Crystal, Space group, Case, Method, Remark, Hybrid-functional (HSE06) hole barrier ΔEv from InP for the most stable surface [eV], Minimum band offset relative to InP (HSE06) [eV]
sodium lithium telluride (NaLiTe), Pnma, "(100) surface, against: InP", "band alignment (HSE06, as a correction to r²SCAN+rVV10)", about 0.9 eV more on a face of like energy, -1.76, -1.76
K2AgNbS4, Fddd, "(001) surface, against: InP", "band alignment (HSE06, as a correction to r²SCAN+rVV10)", about 0.7 eV less on a face of like energy, -0.08, -0.08